Simulation summary

compound; space group; method; result
VPd4Pt4; I4/mmm; r2SCAN meta-GGA; "smallest platinum–platinum separation d_min 2.67 angstrom; V–Pt nearest-neighbor distance 2.71 angstrom; V–Pd nearest-neighbor distance 2.72 angstrom"
monoclinic dipotassium hexabromoniobate (K2NbBr6); P2_1/c, no. 14; r²SCAN+rVV10; "Nb–Br nearest-neighbor distance 2.56 angstrom; K–Br nearest-neighbor distance 3.28 angstrom"
Mg2InNbO6; R3; r2SCAN meta-GGA; "Nb–O nearest-neighbor distance 1.93 angstrom; Mg–O nearest-neighbor distance 2.01 angstrom; In–O nearest-neighbor distance 2.09 angstrom"
cubic Fe7CoSr8O24; Pm-3m, no. 221; r²SCAN+U; "Fe–O nearest-neighbor distance 1.91 angstrom; Co–O nearest-neighbor distance 1.94 angstrom; Sr–O nearest-neighbor distance 2.71 angstrom"
KEuP4O12; P21/c; r2SCAN meta-GGA; "P–O nearest-neighbor distance 1.48 angstrom; Eu–O nearest-neighbor distance 2.33 angstrom; K–O nearest-neighbor distance 2.75 angstrom"
tetragonal Sn2ZnAgBa; I-4m2, no. 119; r2SCAN meta-GGA; "Ag–Sn nearest-neighbor distance 2.79 angstrom; Zn–Sn nearest-neighbor distance 2.79 angstrom; Ba–Sn nearest-neighbor distance 3.68 angstrom"
monoclinic CuPd8Cr2; C2/m, no. 12; r2SCAN meta-GGA; "Cr–Pd nearest-neighbor distance 2.66 angstrom; Pd–Cu nearest-neighbor distance 2.67 angstrom"
K2ScGaF6; Fm-3m; r2SCAN meta-GGA; "Sc–F nearest-neighbor distance 2.01 angstrom; Ga–F nearest-neighbor distance 2.43 angstrom; K–F nearest-neighbor distance 3.14 angstrom"
hexagonal BiCaNa; P-62m, no. 189; r²SCAN+rVV10; "Na–Bi nearest-neighbor distance 3.09 angstrom; Ca–Bi nearest-neighbor distance 3.36 angstrom"
Ti2RhPdCu2Al2; P-4m2; r2SCAN meta-GGA; "Ti–Cu nearest-neighbor distance 2.61 angstrom; Ti–Rh nearest-neighbor distance 2.61 angstrom; Cu–Al nearest-neighbor distance 2.63 angstrom; Rh–Al nearest-neighbor distance 2.63 angstrom; Pd–Al nearest-neighbor distance 2.64 angstrom"
orthorhombic Au2Mg3Y; Pmc2_1, no. 26; r2SCAN meta-GGA; "Mg–Au nearest-neighbor distance 2.68 angstrom; Y–Au nearest-neighbor distance 2.97 angstrom"
monoclinic SnAg2Te2; C2/c, no. 15; r²SCAN+rVV10; "Ag–Te nearest-neighbor distance 2.72 angstrom; Ag–Sn nearest-neighbor distance 3.07 angstrom"